Calculated properties

## amorphous MoO3 with 4.1 OH per nm² (a model of molybdenum's native oxide), carrying the product of O-H* + MoO2Cl2 → O-MoO2Cl* + HCl, reaction MoO2Cl* + H2 → (MoO2Cl·H2)* (with its H-H bond parted), 1.46 nm² cell, gas at 10 Pa
transition-state theory on optB88-vdW//r2SCAN+rVV10 results
remark: not checked against measurements; a structure isn't fully relaxed; one patch of a glass that a learned potential made; the path was followed in a higher electronic state; the precursor's own reaction is doubtful; with estimated vibrations
log10(k/s⁻¹) from the adsorbed state at 250 °C: -6.9

## wurtzite ZnO (P63mc), N on O's site next to a vacancy of Zn, charge +1, spin 1, about C1 symmetry, nucleus: O with 1 N at 1.24 Å, part of the defect, 1.24 Å from the atom with the most spin
hybrid DFT (HSE06) results
local p-channel spin population (PAW-sphere projection): 0.718 electrons

## non-crystalline Al2O3 with 7.2 surface OH groups per square nanometer, reaction O-H* + MoF6 → O-MoF5* + HF at a full inhibitor layer of bis(dimethylamino)dimethylsilane (bound by SiMe2(NMe2)2 + H* → SiC4H12N* + C2H7N; 1.8 per nm²), 1.11 nm² cell, gas at 10 Pa
transition-state theory on HSE06-D3(BJ)//r2SCAN+rVV10 results
remark: not checked against measurements; from a constrained structure, not a true saddle; its electronic state is in doubt; one patch of a glass that a learned potential made; the slab has a lower form; the top may be a constrained point on the way into the layer; with estimated vibrations
log10 of the net turnover frequency in s⁻¹ at 250 °C, neglecting competing reactions: -2.5
log10 of the net turnover frequency in s⁻¹ at 400 °C, neglecting competing reactions: -2.1
log10 of the net turnover frequency in s⁻¹ at 550 °C, neglecting competing reactions: -1.7

## gas-phase dissociation Si(OMe)3(StBu)⁻ (in loosely held pieces) → Si(OMe)3 + StBu⁻
ωB97M-V//ωB97X-D3(BJ) results
remark: not checked against measurements
0 K dissociation energy: 2.44 eV

## rutile TiO2 (P42/mnm), titanium–oxygen divacancy, charge -1, spin 1/2, about C1 symmetry, nucleus: O with 3 Ti at 1.93 to 2.00 Å, 2.65 Å from the atom with the most spin
hybrid DFT (HSE06) results
remark: this charge is never the stable one
¹⁷O A_iso: -4.82 MHz
electron–nuclear dipolar coupling constant T for ¹⁷O (A∥ = A_iso + 2T): -3.47 MHz
oxygen-17 quadrupole coupling constant (QCC): 2.11 MHz
η: 0.62
Voronoi spin population of the atom: 0.018 electrons
site-projected net spin of s character (PAW sphere): 0.001 electrons

## gas-phase dissociative electron attachment e⁻ + Al(CH2tBu)Cl2 → AlCl2 + CH2tBu⁻
PBE0-D3(BJ)//ωB97X-D3(BJ) results
remark: not checked against measurements
minimum energy thermochemically required for the reaction at 0 K: 3.33 eV

## gaseous Hhfac⁺, doublet, cation of: hexafluoroacetylacetone (enol)
ωB97X-D3(BJ) results
Hirshfeld spin population on the CH group: 0.56
Hirshfeld spin population of the oxygen atom with no attached hydrogen: 0.17

## SiO2 on GaN(1-100), O atom (bonded to 2 Si at 1.59 to 1.60 Å with an angle of 148°; 5.6 Å into the amorphous SiO2 from the interface) in a stack
HSE06 ΔSCF results
remark: atoms' shifts narrowly missed their lab check; one small model of the interface
O 1s chemical shift from the average binding energy in the bulk-like region of the amorphous SiO2: 0.05 eV

## hexagonal La2O3 (P-3m1), zinc on the lanthanum site, charge -1
DFT (r2SCAN) results
q_Bader(O) averaged over 3 atoms 2.0 Å from the defect center: -1.36 e
Bader effective charge of an individual O atom at a distance of 2.1 Å from the defect center: -1.36 e
q_Bader(La) averaged over 3 atoms 3.3 Å from the defect center: 2.08 e
q_Bader(O) averaged over 3 atoms 3.5 Å from the defect center: -1.42 e
q_Bader(La) averaged over 5 atoms 3.9 Å from the defect center: 2.10 e
mean Bader charge on the 2 O atoms in the lower-valued of 2 groups at 4.6 Å from the defect centre: -1.44 e

## oxygen-deficient Al-doped rutile TiO2 (2 Ti-site Al and 1 O vacancy in 8 f.u.), lowest arrangement found, (101) film at +1% biaxial strain, space group P1, the ideal rutile cell's axes
DFT (PBEsol) results
remark: the same calculation in r2SCAN+rVV10 missed its lab check; r2SCAN+rVV10 missed a lab check of how strain shifts anatase's soft mode; undoped rutile TiO2 comes out much too soft
soft-mode frequency along the a axis: 254 cm-1
frequency of the soft mode polarized along b: 254 cm-1
soft-mode frequency along the c axis: 127 cm-1
Δε_soft/ε_ion along a: 0.13
Δε_soft/ε_ion along b: 0.19
c-axis soft-mode contribution normalized to the c-axis ionic dielectric constant: 0.58

## amorphous InGaZnO4 of low density (5.24 g/cm³), O atom (bonded to 2 Ga and 1 Zn at 1.82 to 1.96 Å), defect-free, quenched sample 4
LAK on r2SCAN geometries results
remark: such values missed their lab check; a learned potential made the glass
¹⁷O quadrupolar coupling constant C_Q: 3.93 MHz

## Al interstitial in a-SiBCN with 8% H, charge +1, mean over cells
HSE06 on r2SCAN geometries results
remark: not checked against measurements; the glass is a bond-switching model; the guest binds to a flaw of the glass in some cells; a lower path may be missing
energy barrier to migrate 10 Å from the most stable site: 5.05 eV